Calculated properties

Formula & Symmetry & Case & Functional & Remark & Principal ²⁹Si hyperfine value (smallest in size) [MHz] & Principal ²⁹Si hyperfine value (middle in size) [MHz] & Principal ²⁹Si hyperfine value (largest in size) [MHz] \\
\hline
4H-CSi & P6$_{3}$mc & O atom occupying a C lattice site next to a Ti atom occupying a Si lattice site, 4H polytype, charge +1, spin 1/2, on the hexagonal site of C and the quasi-cubic site of Si, about Cs symmetry, nucleus: Si with 3 C at 1.83 to 1.86 Å and 1 O at 1.92 Å, 3.04 Å from the atom with the most spin & hybrid DFT (HSE06) & the isotropic part lacks core polarization & -8.41 & -8.81 & -9.06 \\
c-Si & - & Pt on a lattice site next to Zn on a lattice site, charge -1, spin 1/2, about Cs symmetry, nucleus: Si with 3 Si at 2.33 to 2.35 Å and 1 Zn at 2.35 Å, 3.9 Å from the atom with the most spin & hybrid DFT (HSE06) & sensitive to the k-mesh; rough, as it's sensitive to the k-mesh; the isotropic part lacks core polarization & -47.3 & -48.0 & -70.9 \\